Calculations on the reaction HfCp2Cl2 → Hf(C5H5)2Cl* + Cl* (HfCp2Cl2 = dichlorobis(cyclopentadienyl)hafnium) at a full inhibitor layer of butanethiol (bound by BuSH → C4H9S* + ½ H2; 6.1 per nm²), less one molecule per cell, on pristine W(110) (1.48 nm² periodic slab, gas held at 10 Pa) with transition-state theory on r2SCAN+rVV10 (remark: not checked against measurements; from a constrained structure, not a true saddle; its electronic state is in doubt; the reference layer relaxed to a lower form; with estimated vibrations) yield an Arrhenius activation energy at 250 °C, relative to the adsorbed state of 1.56 eV, a log10 of the pre-exponential factor for the reaction from the adsorbed state in s⁻¹ at 250 °C of 12.0, a log10[k(250 °C)/s⁻¹] for the adsorbed precursor state reacting of -3.0 and a base-10 logarithm of the per-site forward rate in s⁻¹ at 250 °C, assuming no reverse reaction of -11.6.

With transition-state theory on HSE06-D3(BJ)//r2SCAN+rVV10, we obtain for the reaction Ru(EtCp)2 → Ru(EtCp)* + EtCp* (Ru(EtCp)2 = bis(ethylcyclopentadienyl)ruthenium) on bare amorphous HfO2 (1.19 nm² cell, gas at 10 Pa) (remark: r2SCAN+rVV10 missed its lab check on sticking probabilities; a lower path may exist; crowded by its periodic images; one patch of a glass that a learned potential made) an Arrhenius activation energy at 250 °C, relative to the adsorbed state of 2.48 eV, a log10[k(250 °C)/s⁻¹] for the adsorbed precursor state reacting of -10.7 and a base-10 logarithm of the per-site forward rate in s⁻¹ at 250 °C, assuming no reverse reaction of -10.8.

Calculations on the reaction N-H* + MoOCl4 → N-MoOCl3* + HCl on alpha-cristobalite SiO₂(101) with 4.9 surface NH₂ sites/nm² (1.63 nm² periodic slab, gas held at 10 Pa) with transition-state theory on optB88-vdW//r2SCAN+rVV10 (remark: r2SCAN+rVV10 missed its lab check on sticking probabilities; the slab has a lower form; the surface is metastable, as it has a lower form) yield an Arrhenius activation energy at 250 °C, relative to the adsorbed state of 0.72 eV, a log10[k(250 °C)/s⁻¹] for the adsorbed precursor state reacting of 5.2 and a log10 of the reaction probability at 250 °C of -0.9.

With transition-state theory on rev-vdW-DF2//r2SCAN+rVV10, we obtain for the reaction Ru(tmm)(CO)3 → Ru(tmm)(CO)2* + CO* (Ru(tmm)(CO)3 = tricarbonyl(trimethylenemethane)ruthenium) at a full inhibitor layer of diethyl disulfide (bound by Et2S2 → 2 C2H5S*; 2.8 per nm²) on clean TiN (100) facet (1.78 nm² periodic slab, gas held at 10 Pa) (remark: not checked against measurements; its electronic state is in doubt; with estimated vibrations) an Arrhenius activation energy at 250 °C, relative to the adsorbed state of 2.43 eV, a log10[k(250 °C)/s⁻¹] for the adsorbed precursor state reacting of -12.1 and a base-10 logarithm of the per-site forward rate in s⁻¹ at 250 °C, assuming no reverse reaction of -22.7.

Calculations on the reaction Si(OH)(OtBu)3 → C12H27O4Si* + H* (by O-H scission; Si(OH)(OtBu)3 = tris(tert-butoxy)(hydroxy)silane) at a full inhibitor layer of butanethiol (bound by BuSH → C4H9S* + ½ H2; 6.1 per nm²), less one molecule per cell, on pristine Cu(111) (1.48 nm² periodic slab, gas held at 10 Pa) with transition-state theory on rev-vdW-DF2//r2SCAN+rVV10 (remark: not checked against measurements; a surface atom is drawn up, over an unknown barrier; from a constrained structure, not a true saddle; the inhibitors move aside, over an unknown barrier; with estimated vibrations) yield an Arrhenius activation energy at 250 °C, relative to the adsorbed state of 3.01 eV, a log10[k(250 °C)/s⁻¹] for the adsorbed precursor state reacting of -14.9 and a log10 of the reaction probability at 250 °C of -30.3.